According to HSE06+D3, hexagonal K₃P (space group P6₃/mmc) has a formation energy of -0.34 eV per atom.

At the r2SCAN level, the (010) face of triclinic YZr₅O₁₂ (space group P1) shows a surface energy of 1.30 J/m².

According to r2SCAN, harmonic, monoclinic Y₂ZrO₅ (space group C2/c) has a lowest optical phonon at Γ (negative if imaginary) by r2SCAN of 53 cm⁻¹, a highest phonon at Γ without the LO shift by r2SCAN of 736 cm⁻¹, a lowest phonon among the waves that double the cell (negative if imaginary) by r2SCAN of -89 cm⁻¹, a most imaginary phonon (negative, or 0 if there is none) by r2SCAN of -89 cm⁻¹ and a top of the phonon spectrum by r2SCAN of 741 cm⁻¹.

At the r2SCAN level, the (113) face of orthorhombic CaGa₂S₄ (space group Fddd) shows a surface energy of 0.51 J/m².

At the r2SCAN level, orthorhombic Sr₂FeO₃ (space group Immm) shows a density of 5.18 g/cm³, an energy above competing phases of 36 meV/atom and a cohesive energy of 5.29 eV/atom.

At the r2SCAN level, orthorhombic YInS₃ (space group P2₁2₁2₁) shows a formation energy of -1.54 eV per atom.

At the r2SCAN with independent particles and HSE06's gap level, chalcopyrite MgSiAs₂ (space group I4̄2d) shows a spread of the onset of absorption between polarisations of 0.23 eV and an electronic permittivity by independent particles of 8.60.

At the r2SCAN level, Rh2TiSn (space group I4/mmm) shows a net magnetic moment of 0.00 μB per atom.